Relaxed structures from a DFT study of Cu on Al's site at the As core of the 90° Shockley partial in AlAs (F-43m)

They can include metastable forms and reference structures, such as a clean host or a free molecule. Learned potentials proposed many of the starting structures, and made any amorphous part.

The defect in the dipole's cell (Al287As288Cu, net moment 2 μB), relaxed in r2SCAN:
576
Lattice="19.6482 -19.728 0.0167 22.0094 19.728 -0.0284 0 0 16.0645" pbc="T T T"
As 20.437 -16.854 0.013
Al 22.731 -16.018 0.019
As 15.679 -13.565 0.012
As 22.633 -13.559 0.01
Al 18.002 -12.74 0.012
As 10.991 -10.27 0.022
As 17.977 -10.276 0.006
Al 20.299 -9.453 0.005
As 20.339 -6.993 0.001
As 27.229 -6.989 0.001
Al 29.533 -6.178 0.022
Al 8.617 -6.132 0.017
As 8.534 -3.662 0.019
As 29.581 -3.727 0.017
Al 3.818 -2.866 0.014
Al 1.109 0.418 0.018
As 35.47 2.83 0.013
As 21.202 2.869 -0.01
Al 16.684 3.75 -0.007
Al 23.554 3.697 -0.01
Al 37.789 3.699 -0.011
As 30.658 6.119 0.035
As 16.744 6.19 0.002
As 23.644 6.165 -0.004
Al 19.054 6.995 -0.004
Al 25.981 6.982 0.003
Al 32.981 6.963 0.004
As 12.156 9.437 -0.011
As 19.067 9.448 0.003
As 26.003 9.454 0
Al 14.459 10.232 0.026
Al 21.372 10.278 -0.005
Al 28.33 10.275 0.011
As 21.326 12.739 -0.009
As 28.306 12.749 -0.005
Al 16.719 13.49 -0.005
Al 23.634 13.565 -0.011
As 23.518 16.026 -0.022
Al 18.882 16.83 -0.022
As 3.454 -0.417 0.082
Al 7.991 0.433 0.064
Al 30.563 3.623 0.096
As 14.429 12.672 0.071
Al 31.894 -3.005 0.223
Al 14.074 0.634 0.159
As 32.45 -0.6 0.731
Al 11.524 0.646 1.53
As 34.757 -0.616 1.744
As 12.252 -3.605 1.87
As 28.795 -0.429 1.864
Al 24.405 0.401 1.875
As 10.963 2.983 1.937
Al 27.106 3.664 1.942
As 16.981 -16.847 2.015
Al 19.29 -16.017 2.022
As 19.175 -13.559 2.018
As 26.064 -13.518 1.995
Al 14.469 -12.778 2.02
Al 21.483 -12.733 2.017
As 14.475 -10.291 2.014
As 21.453 -10.276 2.011
As 28.336 -10.263 1.996
Al 16.81 -9.461 2.016
Al 30.65 -9.503 2.007
Al 9.824 -9.417 2.034
Al 23.759 -9.436 2.011
As 30.638 -7.078 2.011
As 16.857 -6.988 2.017
As 23.794 -6.985 2.005
As 9.838 -6.918 2.023
Al 19.197 -6.168 2.01
Al 26.103 -6.152 2.003
Al 12.188 -6.097 1.957
As 5.04 -3.669 2.029
As 19.33 -3.705 2.012
As 26.206 -3.704 1.985
Al 35.136 -3.042 2.012
Al 14.681 -2.858 1.976
Al 21.678 -2.86 1.993
Al 28.512 -2.849 2.023
As 15.189 -0.429 2.043
As 22.019 -0.414 1.982
Al 17.512 0.42 1.998
Al 39.328 0.429 1.975
As 4.231 2.871 2.004
As 17.758 2.871 2
As 24.715 2.864 1.983
Al 34.162 3.564 2.019
Al 20.082 3.701 1.996
Al 6.484 3.769 1.974
Al 13.238 3.827 1.998
As 34.145 6.071 2.002
As 13.296 6.249 2.005
As 20.18 6.16 2.003
As 27.139 6.15 2.013
Al 8.705 7.034 1.959
Al 15.611 6.999 2.012
Al 22.5 6.993 2.001
Al 29.482 6.951 2.041
As 15.615 9.437 2.028
As 29.513 9.445 2.021
As 22.525 9.458 2.005
Al 17.914 10.257 2.011
Al 24.845 10.287 2.006
As 17.871 12.708 2.012
As 24.814 12.755 2
Al 20.161 13.548 2
Al 27.135 13.59 2.005
As 20.043 16.007 1.986
Al 22.329 16.849 1.985
As 22.007 19.305 1.994
Al 32.927 -6.292 2.12
Al 7.362 -2.797 2.059
Al 4.66 0.429 2.059
As 31.746 2.764 2.138
As 7.058 -0.342 2.183
As 32.88 -3.862 2.259
Al 30.994 0.388 2.455
As 11.817 -0.421 3.738
Al 11.179 -2.809 3.934
As 38.119 -0.424 3.921
Al 27.733 0.382 3.852
Al 35.727 0.409 3.875
As 20.45 -16.853 4.028
Al 22.746 -16.021 4.034
As 15.677 -13.574 4.023
As 22.631 -13.567 4.025
Al 18.001 -12.746 4.023
Al 24.924 -12.731 4.019
As 10.989 -10.287 4.034
As 17.981 -10.282 4.02
As 24.885 -10.285 4.016
Al 20.302 -9.456 4.018
Al 27.185 -9.478 4.008
Al 13.313 -9.424 4.015
As 20.346 -6.996 4.014
As 27.183 -7.047 4.011
As 13.339 -6.929 3.995
Al 29.5 -6.326 4.025
Al 22.665 -6.155 4.009
Al 15.697 -6.141 4.019
Al 8.681 -6.031 4.035
As 29.48 -3.92 4.002
As 36.283 -3.77 4.04
As 15.799 -3.664 4.024
As 22.791 -3.701 4.003
As 8.709 -3.506 4.041
Al 3.801 -2.872 4.028
Al 18.189 -2.868 4.013
Al 25.118 -2.865 3.987
As 3.481 -0.416 4.034
As 18.541 -0.418 4.045
As 25.4 -0.416 3.962
Al 1.144 0.423 4.008
Al 14.088 0.428 4.042
Al 20.911 0.418 4.001
As 28.207 2.83 4.021
As 14.331 2.883 3.973
As 21.206 2.871 4.004
As 35.447 2.853 4.002
As 7.559 3.014 4.008
Al 16.638 3.703 4.003
Al 23.558 3.695 3.98
Al 37.786 3.691 3.986
Al 9.838 3.823 3.977
As 16.727 6.154 4.016
As 23.65 6.167 4.007
As 9.854 6.254 3.962
Al 32.981 6.943 4.015
Al 12.152 7.039 4.007
Al 19.038 6.976 4.01
Al 25.984 6.997 4.008
As 19.059 9.431 4.014
As 12.15 9.466 4.014
As 26.02 9.475 4.014
Al 14.467 10.219 4.042
Al 21.364 10.269 4.012
Al 28.353 10.31 4.02
As 21.321 12.73 4.007
As 28.359 12.803 4.009
Al 16.722 13.504 4.028
Al 23.627 13.559 4.005
As 23.508 16.019 3.994
Al 18.879 16.851 3.983
Al 30.609 3.604 4.133
As 30.644 6.099 4.076
As 14.448 12.648 4.084
Al 31.684 -3.036 4.267
Al 8.042 0.619 4.285
As 31.178 -0.624 4.803
Al 10.366 0.641 5.384
As 28.873 -0.616 5.783
As 34.81 -0.482 5.924
Al 39.303 0.418 5.936
As 10.975 2.96 5.94
As 16.96 -16.856 6.025
Al 19.277 -16.028 6.033
As 19.166 -13.568 6.034
As 26.063 -13.516 6.043
Al 14.507 -12.738 6.032
Al 21.477 -12.743 6.033
As 14.492 -10.263 6.02
As 21.445 -10.284 6.029
As 28.338 -10.263 6.019
Al 30.648 -9.49 6.044
Al 9.825 -9.424 6.042
Al 16.824 -9.449 6.025
Al 23.75 -9.45 6.022
As 16.868 -6.982 6.017
As 23.776 -7 6.022
As 9.839 -6.923 6.039
Al 19.207 -6.165 6.02
Al 26.088 -6.199 6.022
Al 12.186 -6.094 6.021
As 26.157 -3.754 6.016
As 5.014 -3.702 6.028
As 19.34 -3.705 6.013
As 12.248 -3.597 6.022
Al 28.473 -3.033 6.002
Al 21.687 -2.865 6.011
Al 35.122 -2.944 6.032
Al 7.325 -2.823 6.035
As 22.018 -0.416 6.012
Al 24.359 0.434 5.985
As 4.224 2.876 6.035
As 17.742 2.866 6.016
As 24.677 2.885 6.012
Al 20.074 3.695 6.01
Al 27.043 3.691 6.003
Al 34.267 3.681 6.049
Al 6.484 3.769 6.04
Al 13.25 3.766 5.965
As 13.292 6.202 6
As 20.174 6.156 6.018
As 27.129 6.162 6.026
As 34.194 6.151 6.024
Al 8.709 7.029 5.985
Al 15.601 6.985 6.023
Al 22.495 6.984 6.013
As 15.613 9.425 6.047
As 22.521 9.449 6.019
As 29.507 9.456 6.035
Al 17.915 10.242 6.023
Al 24.839 10.275 6.02
As 17.88 12.691 6.023
As 24.803 12.741 6.013
Al 20.162 13.553 6.013
Al 27.123 13.566 6.012
As 20.043 16.016 5.994
Al 22.331 16.857 5.999
As 22.017 19.316 5.978
As 30.642 -7.061 6.053
Al 32.943 -6.293 6.106
Al 14.659 -2.838 6.055
As 6.8 -0.412 6.142
As 15.007 -0.38 6.146
Al 4.508 0.42 6.087
Al 17.406 0.422 6.055
Al 29.473 6.969 6.059
As 32.908 -3.86 6.187
As 31.94 2.826 6.167
Al 32.583 0.44 6.482
As 10.35 -0.394 7.703
Al 10.861 -2.82 7.948
As 25.551 -0.412 7.948
Al 27.951 0.411 7.916
Al 35.96 0.39 7.889
Al 9.872 3.799 7.947
As 20.437 -16.854 8.045
As 15.68 -13.565 8.044
As 22.633 -13.559 8.043
Al 18.004 -12.739 8.044
Al 24.917 -12.69 8.036
As 17.979 -10.274 8.039
As 24.898 -10.245 8.033
Al 20.302 -9.451 8.037
Al 13.321 -9.448 8.033
Al 27.206 -9.439 8.026
As 13.367 -6.968 8.01
As 20.343 -6.988 8.034
As 27.229 -6.992 8.034
Al 15.717 -6.167 8.03
Al 22.666 -6.154 8.032
Al 8.616 -6.134 8.049
As 36.282 -3.796 8.02
As 15.85 -3.702 8.024
As 22.795 -3.693 8.027
Al 3.817 -2.866 8.046
Al 18.218 -2.881 8.027
Al 25.126 -2.857 8.022
As 18.572 -0.434 8.018
As 38.273 -0.435 7.978
Al 1.108 0.418 8.05
Al 20.907 0.421 8.011
As 35.474 2.826 8.043
As 7.634 2.891 8.022
As 21.196 2.873 8.022
As 28.238 2.857 8.004
As 14.356 3.031 8.016
Al 23.54 3.707 8.023
Al 37.795 3.699 8.02
Al 16.684 3.752 8.025
As 9.855 6.23 7.987
As 16.743 6.191 8.034
As 23.638 6.17 8.029
Al 12.16 7.004 8.011
Al 19.052 6.997 8.028
Al 25.974 6.98 8.037
Al 32.983 6.954 8.036
As 12.158 9.433 8.023
As 19.065 9.449 8.035
As 26.002 9.451 8.032
Al 21.37 10.278 8.027
Al 28.33 10.272 8.044
As 21.325 12.74 8.023
As 28.305 12.746 8.028
Al 16.723 13.486 8.026
Al 23.632 13.567 8.021
As 23.517 16.027 8.01
Al 18.886 16.829 8.008
Al 22.731 -16.019 8.051
As 10.987 -10.278 8.055
Al 29.541 -6.205 8.055
As 8.533 -3.664 8.051
As 29.603 -3.746 8.052
As 3.454 -0.417 8.113
Al 7.99 0.433 8.096
Al 30.633 3.619 8.128
As 30.647 6.109 8.068
Al 14.462 10.225 8.057
As 14.434 12.664 8.1
Al 14.072 0.635 8.191
Al 31.921 -3.018 8.254
As 32.48 -0.613 8.764
Al 11.525 0.647 9.561
As 34.78 -0.62 9.786
As 12.252 -3.607 9.902
As 16.981 -16.847 10.048
As 26.064 -13.518 10.027
Al 21.484 -12.734 10.05
As 14.476 -10.29 10.047
As 21.453 -10.275 10.044
As 28.336 -10.264 10.03
Al 16.811 -9.46 10.049
Al 30.651 -9.508 10.042
Al 23.759 -9.438 10.044
As 30.643 -7.083 10.05
As 16.859 -6.986 10.049
As 23.792 -6.985 10.04
Al 19.2 -6.167 10.044
Al 26.103 -6.167 10.04
Al 12.187 -6.099 9.989
As 19.335 -3.703 10.044
As 26.2 -3.712 10.035
Al 35.149 -3.05 10.046
Al 14.68 -2.858 10.007
Al 21.683 -2.861 10.036
As 28.841 -0.467 9.981
As 22.024 -0.411 10.014
Al 17.51 0.422 10.03
Al 24.395 0.423 9.981
Al 39.328 0.429 10.007
As 4.231 2.871 10.037
As 17.757 2.872 10.032
As 24.696 2.876 10.025
As 10.963 2.983 9.969
Al 20.08 3.705 10.034
Al 6.483 3.768 10.006
Al 13.238 3.827 10.03
As 27.139 6.143 10.042
As 34.146 6.073 10.036
As 13.296 6.248 10.039
As 20.177 6.163 10.036
Al 8.705 7.033 9.991
Al 15.611 6.999 10.045
Al 22.496 6.994 10.04
As 22.524 9.459 10.037
Al 17.914 10.257 10.045
Al 24.843 10.288 10.038
As 17.871 12.708 10.046
As 24.813 12.756 10.031
Al 20.161 13.548 10.033
Al 27.134 13.59 10.037
As 20.043 16.007 10.019
Al 22.329 16.85 10.018
As 22.007 19.305 10.026
Al 19.291 -16.017 10.054
As 19.175 -13.559 10.05
Al 14.472 -12.776 10.053
Al 9.823 -9.421 10.067
As 9.837 -6.921 10.055
Al 32.935 -6.305 10.149
As 5.039 -3.67 10.06
Al 28.515 -2.921 10.059
Al 7.362 -2.797 10.091
As 15.188 -0.429 10.073
Al 4.659 0.429 10.092
Al 34.183 3.57 10.054
Al 27.075 3.664 10.051
Al 29.485 6.946 10.086
As 15.615 9.436 10.062
As 29.512 9.439 10.053
As 7.058 -0.342 10.215
As 31.76 2.777 10.183
As 32.895 -3.878 10.286
Al 31.083 0.394 10.504
As 11.816 -0.421 11.768
Al 35.735 0.409 11.924
As 24.886 -10.284 12.049
Al 27.186 -9.476 12.042
Al 13.313 -9.424 12.048
As 20.347 -6.995 12.047
As 27.186 -7.044 12.048
As 13.339 -6.929 12.027
Al 22.666 -6.154 12.048
As 22.793 -3.7 12.042
Al 18.188 -2.868 12.046
Al 11.179 -2.809 11.966
As 25.411 -0.415 12.023
As 38.124 -0.425 11.955
Al 1.143 0.423 12.041
Al 20.907 0.42 12.041
Al 27.752 0.369 12.013
As 14.331 2.882 12.006
As 21.206 2.872 12.038
As 35.449 2.853 12.042
As 7.558 3.014 12.04
Al 16.638 3.704 12.038
Al 37.787 3.691 12.021
Al 9.838 3.823 12.009
As 16.727 6.155 12.05
As 23.65 6.167 12.041
As 9.854 6.254 11.995
Al 12.152 7.04 12.041
Al 19.038 6.977 12.046
Al 25.984 6.996 12.049
As 19.059 9.432 12.048
As 26.02 9.474 12.041
Al 21.363 10.269 12.046
As 21.321 12.73 12.041
As 28.359 12.803 12.04
Al 23.626 13.559 12.038
As 23.507 16.019 12.027
Al 18.88 16.85 12.018
As 20.45 -16.853 12.061
Al 22.745 -16.021 12.066
As 15.677 -13.573 12.056
As 22.632 -13.567 12.058
Al 18.001 -12.746 12.056
Al 24.924 -12.73 12.052
As 10.989 -10.287 12.068
As 17.981 -10.282 12.052
Al 20.303 -9.456 12.052
Al 29.5 -6.315 12.057
Al 15.697 -6.141 12.052
Al 8.68 -6.031 12.067
As 29.489 -3.909 12.052
As 36.285 -3.772 12.08
As 15.798 -3.664 12.054
As 8.709 -3.506 12.072
Al 3.801 -2.872 12.06
Al 25.121 -2.863 12.052
As 3.48 -0.416 12.067
As 18.538 -0.418 12.072
Al 14.088 0.428 12.073
As 28.208 2.825 12.077
Al 23.557 3.696 12.051
As 30.644 6.098 12.115
Al 32.981 6.942 12.054
As 12.15 9.466 12.05
Al 14.467 10.219 12.078
Al 28.352 10.309 12.054
As 14.448 12.648 12.121
Al 16.722 13.503 12.062
Al 30.607 3.603 12.19
Al 31.703 -3.029 12.282
Al 8.042 0.619 12.317
As 31.185 -0.64 12.785
Al 10.366 0.641 13.416
As 28.93 -0.534 13.926
As 16.867 -6.983 14.049
As 19.335 -3.707 14.044
Al 28.477 -2.929 14.031
As 34.812 -0.479 13.967
As 22.011 -0.419 14.039
Al 39.304 0.418 13.973
As 17.742 2.865 14.048
As 10.975 2.96 13.972
Al 20.075 3.693 14.048
Al 13.25 3.766 13.998
As 13.292 6.202 14.033
Al 8.709 7.031 14.017
As 24.804 12.74 14.044
Al 20.162 13.554 14.047
Al 27.123 13.567 14.044
As 20.043 16.016 14.03
Al 22.33 16.857 14.033
As 22.017 19.316 14.011
As 16.959 -16.855 14.06
Al 19.277 -16.028 14.066
As 19.167 -13.568 14.067
As 26.064 -13.516 14.075
Al 14.505 -12.739 14.065
Al 21.477 -12.741 14.066
As 14.491 -10.264 14.052
As 21.446 -10.283 14.062
As 28.338 -10.261 14.052
Al 30.646 -9.481 14.077
Al 9.825 -9.42 14.076
Al 16.823 -9.45 14.058
Al 23.752 -9.445 14.055
As 30.638 -7.052 14.088
As 23.783 -6.996 14.056
As 9.84 -6.921 14.071
Al 32.938 -6.282 14.139
Al 19.204 -6.167 14.053
Al 26.093 -6.179 14.057
Al 12.187 -6.092 14.053
As 5.015 -3.701 14.06
As 26.176 -3.741 14.063
As 12.248 -3.595 14.054
Al 21.68 -2.863 14.051
Al 35.117 -2.939 14.068
Al 7.325 -2.822 14.067
Al 14.659 -2.838 14.087
Al 4.508 0.42 14.119
Al 17.406 0.421 14.087
Al 24.369 0.41 14.079
As 4.224 2.877 14.067
As 24.696 2.872 14.053
Al 27.076 3.68 14.109
Al 34.252 3.678 14.085
Al 6.484 3.769 14.072
As 20.176 6.155 14.052
As 27.13 6.164 14.053
As 34.194 6.15 14.059
Al 15.601 6.986 14.057
Al 22.499 6.983 14.051
Al 29.469 6.972 14.102
As 15.612 9.426 14.083
As 22.522 9.449 14.051
As 29.509 9.46 14.066
Al 17.914 10.243 14.057
Al 24.841 10.274 14.051
As 17.879 12.691 14.059
As 32.901 -3.85 14.223
As 6.801 -0.411 14.174
As 15.007 -0.38 14.178
As 31.931 2.827 14.213
Al 32.563 0.432 14.481
As 10.351 -0.393 15.735
Cu 27.874 0.434 15.922
Al 35.958 0.395 15.924
As 13.368 -6.965 16.042
Al 10.861 -2.819 15.98
Al 25.105 -2.812 16.05
As 18.568 -0.435 16.05
As 25.6 -0.427 15.977
As 38.271 -0.434 16.014
Al 20.907 0.415 16.042
As 28.253 2.797 16.038
As 14.356 3.03 16.048
Al 9.872 3.8 15.979
As 9.855 6.231 16.019
Al 12.159 7.007 16.042
Al 24.917 -12.688 16.068
As 24.898 -10.244 16.065
Al 13.323 -9.444 16.065
Al 27.205 -9.433 16.058
Al 15.717 -6.166 16.062
Al 22.66 -6.156 16.063
As 36.277 -3.794 16.055
As 15.848 -3.702 16.056
As 22.788 -3.705 16.057
Al 18.216 -2.881 16.058
As 7.635 2.891 16.055
